{"compound": "niobium vanadium indium carbide (NbVInC)", "space_group": "P3̄m1", "method": "r²SCAN+SOC", "near-Fermi-level density of states (DOS, window half-width ≈ 0.4 eV) [states/eV per atom]": 0.555}
{"compound": "intermetallic RuCoNi", "space_group": "I4mm", "system": "platinum substitutional on nickel, 1 out of 9", "method": "SOGGA11", "near-Fermi-level density of states (DOS, window half-width ≈ 0.4 eV) [states/eV per atom]": 1.526, "near-E_F spin polarization [%]": -3.44, "total spin magnetic moment of the cell [Bohr magnetons]": 6.627, "largest local magnetic moment (spin contribution) [Bohr magnetons]": 0.599}
{"compound": "intermetallic V₄Rh₄Co", "space_group": "I4/mmm", "method": "DFT (PBEsol)", "near-Fermi-level density of states (DOS, window half-width ≈ 0.4 eV) [states/eV per atom]": 1.067}
{"compound": "ScCoBN", "space_group": "P4/nmm", "system": "neutral Co-on-Sc antisite, 32-atom cell", "method": "hybrid DFT (HSE06)", "near-Fermi-level density of states (DOS, window half-width ≈ 0.4 eV) [states/eV per atom]": 0.173, "near-E_F spin polarization [%]": 23.39, "largest local magnetic moment (spin contribution) [Bohr magnetons]": 2.179}